DFT results

Crystal; Functional; Remark; Q = E_f + Em along [001] (E_f = 0 if no defect must form) [eV]; Change in diffusion activation energy from bulk to boundary (direction of lowest activation energy) [eV]; Ea,gb(min) − Ea,bulk + ΔE_seg [eV]
Mg diffusion along the Σ5 (310)[001] symmetric tilt grain boundary in fcc Cu; RPBE; "the same calculation in r2SCAN missed its lab check; may depend on the cell's width"; 1.44; -0.11; -0.90